Computed values

La₂YMg in Pmmm, no. 47
functional: MS0
atomic volume: 32.8 Å³ per atom

FeGa₂Te₄ in P4̄2m, no. 111, -3.6% [001] uniaxial strain
functional: PBEsol
remark: not the ground state
net magnetic moment μ: 0.55 Bohr magnetons per atom

BaHgIn₃ in I4̄m2, no. 119
functional: r²SCAN
minimum optical phonon frequency ω_min at the Γ point (imaginary modes negative): 23.46 cm⁻¹

Gd6TeO12 in R-3
functional: HSE06
theoretical band gap: 4.41 eV

TaSbO5 in P4/nmm
functional: r²SCAN
heat of formation: -2.13 eV per atom

Ga₂Se₂Te in I4₁md, no. 109, (110) in-plane biaxial strain of -4.5%
functional: LDA
remark: without LO-TO splitting
ω_max(Γ): 296 cm⁻¹

RbLi2YCl6 in R-3, +1.8% shear strain between [0001] and [1-100]
functional: HSE06
average nearest-neighbor distance: 2.621 angstrom
min. Cl–1NN distance: 2.533 angstrom
d_max from Cl to its first coordination shell: 2.703 angstrom

NbPt in P4/nmm, no. 129
functional: MS-PBEl
density of states within about 0.2 eV of the Fermi energy: 0.643 states/eV per atom
⟨v_F⟩: 4.821 10⁵ m/s

Mg₃Ir₂Cu in Cmmm, no. 65
functional: PBEsol
minimum optical phonon frequency ω_min at the Γ point (imaginary modes negative): 60.58 cm⁻¹

In₃V₂NiSe₆ in P6̄2m, no. 189
functional: MACE-MPA-0 (machine-learned potential)
heat of formation: -0.38 eV per atom

Ca₂PdO₄ in Cmmm, no. 65
functional: HSE12s
theoretical band gap: 3.26 eV

CaBi₂HfO₆ in R3, no. 146, (0001)-plane biaxial strain: -3.6%, cell clamped out of plane
functional: PBEsol
remark: doubtful: two programs disagree under PBEsol
strain energy: 39.35 meV atom⁻¹